Simulation summary

r2SCAN on HSE06 geometries predicts that the fluorine–yttrium complex (FO–YHf) in ferroelectric orthorhombic hafnium oxide (charge -1, spin 1/2, on the O site with 3 Hf at a mean 2.10 Å, about C1 symmetry, nucleus: Hf with 7 O at 2.04 to 2.27 Å, 5.75 Å from the atom with the most spin) (remark: hardly checked against measurements for such a metal; this charge is never the stable one; the electron may be partly the host's own; the orbital term is left out, and may be large; the isotropic part lacks core polarization) has an isotropic ¹⁷⁷Hf hyperfine coupling a of 14.1 MHz and an axial ¹⁷⁷Hf hyperfine coupling b (A∥ = a + 2b) of 0.36 MHz.
DD-PBE0 on HSE06 geometries predicts that Hf on Al's site next to N on O's site in α-Al2O3 (space group R-3c) (charge +1, spin 1/2, about C1 symmetry, nucleus: Hf with 5 O at 1.97 to 2.14 Å and 1 N at 2.16 Å, part of the defect, 2.16 Å from the atom with the most spin) (remark: the isotropic part lacks core polarization) has an isotropic ¹⁷⁷Hf hyperfine coupling a of 45.1 MHz and an axial ¹⁷⁷Hf hyperfine coupling b (A∥ = a + 2b) of 9.68 MHz.
PBEsol on HSE06 geometries predicts that Hf on Al's site next to a vacancy of N in wurtzite AlN (space group P63mc) (charge +1, spin 1/2, about Cs symmetry, nucleus: Hf with 4 N at 2.04 to 2.88 Å, part of the defect and with the most spin) (remark: hardly checked against measurements for such a metal; the orbital term is left out, and may be large; the isotropic part lacks core polarization) has an isotropic ¹⁷⁷Hf hyperfine coupling a of 20.4 MHz and an axial ¹⁷⁷Hf hyperfine coupling b (A∥ = a + 2b) of 26.4 MHz.
DD-PBE0 on HSE06 geometries gives the fluorine–titanium complex (FO–TiHf) in HZO (space group Pc) (polar orthorhombic phase, Hf and Zr in alternate (001) planes, charge 0, spin 1/2, on the O site with 2 Hf and 1 Zr at a mean 2.11 Å, about C1 symmetry, nucleus: Hf with 7 O at 2.02 to 2.29 Å, 3.72 Å from the atom with the most spin) (remark: hardly checked against measurements for such a metal; the isotropic part lacks core polarization) an isotropic ¹⁷⁷Hf hyperfine coupling a of -0.91 MHz and an axial ¹⁷⁷Hf hyperfine coupling b (A∥ = a + 2b) of -0.12 MHz.